First-principles data

corundum (Al2O3), Ca_Al-N_O pair, charge -1, spin 1/2, about C1 symmetry, nucleus: Al with 1 N at 1.86 Å and 5 O at 1.87 to 2.01 Å, 1.86 Å from the atom with the most spin; hybrid DFT (HSE06) (remark: the isotropic part lacks core polarization); principal ²⁷Al hyperfine value (smallest in size) -32.7 MHz; principal ²⁷Al hyperfine value (middle in size) -34.8 MHz; principal ²⁷Al hyperfine value (largest in size) -35.3 MHz